{"compound": "C2CoLa", "space_group": "Cc, #9", "system": "(010) surface plane, film thickness 10.8 Å", "method": "DFT-PBEsol", "specific surface energy [J/m²]": 1.4}
{"compound": "Br3Cs4H", "space_group": "Cmmm, #65", "system": "Te_Br center (site 1 of 2), 5.56% Te doping", "method": "SOGGA", "total spin magnetic moment of the cell [Bohr magnetons]": 1.002, "largest atomic spin magnetic moment [Bohr magnetons]": 0.350}
{"compound": "Ir4Sb3SnSr2", "space_group": "P-4m2, #115", "system": "neutral Va_Sb center (4-fold site), 30-atom supercell, elemental reference states", "method": "DFT-r2SCAN", "E_f [eV]": 2.8}
{"compound": "barium cuprate (BaCuO2)", "space_group": "P3121, #152", "method": "r²SCAN+D3(BJ)", "DOS within ~0.4 eV of E_F [states/eV per atom]": 0.514}
{"compound": "AuNbRh", "space_group": "I4mm, #107", "system": "(110) surface plane, film thickness 11.9 Å", "method": "HISS", "remark": "doubtful: it includes the strain energy of another functional's geometry", "specific surface energy [J/m²]": 1.7}
{"compound": "AlNi2Ti2", "space_group": "P4/mbm, #127", "system": "(101) surface plane, film thickness 9.6 Å", "method": "DFT-PBEsol", "specific surface energy [J/m²]": 2.3}
{"compound": "Cd5Se4Te", "space_group": "I-4, #82", "method": "PET-OMat-S (machine-learned potential)", "elastic modulus C44 [GPa]": 21.28, "ν_VRH": 0.339, "longitudinal sound velocity v_l (polycrystalline) [km/s]": 3.393, "transverse acoustic velocity v_T in polycrystalline form [km/s]": 1.674, "Debye temperature from elastic constants [K]": 177.9}
{"compound": "AlO4W", "space_group": "Cmmm, #65", "system": "(100) surface plane, film thickness 15.9 Å", "method": "WC", "DOS within ~0.2 eV of E_F [states/eV per atom]": 0.114}
{"compound": "CaCuO2", "space_group": "Cmmm, #65", "system": "(110) surface plane, film thickness 18.9 Å", "method": "DFT-PBEsol", "specific surface energy [J/m²]": 1.2}
{"compound": "niobium diphosphide (NbP2)", "space_group": "C2/m, #12", "system": "(110) surface plane, film thickness 12.0 Å", "method": "DFT (LDA)", "work function φ [eV]": 5.3}
{"compound": "Co2MoNi", "space_group": "I4/mmm, #139", "method": "DFT-r2SCAN", "DOS within ~0.4 eV of E_F [states/eV per atom]": 1.100}
{"compound": "SSb2SeTe", "space_group": "C2/m, #12", "system": "2D form, 3L", "method": "TM", "IP [eV]": 4.8}
{"compound": "CoNiAs", "space_group": "P-62m", "system": "(10-10) surface, 15.6 Å film", "method": "DFT-PBEsol", "DOS within ~0.2 eV of E_F [states/eV per atom]": 0.865}
{"compound": "Ga3InSe4", "system": "Al_Ga center (site 3 of 3) in a sheet, 1 out of 12", "method": "PBEsol+D3(BJ)", "electron affinity (EA) [eV]": 4.2}
{"compound": "La2In2Zn2TeSe5", "space_group": "Pm", "method": "DFT-r2SCAN", "V/N [Å3/atom]": 32}
{"compound": "BrF2HgRb", "space_group": "P21/m, #11", "method": "r²SCAN+D3(BJ)-ATM", "remark": "doubtful", "hole effective mass m_h* harmonically averaged over directions [mₑ]": 4.560}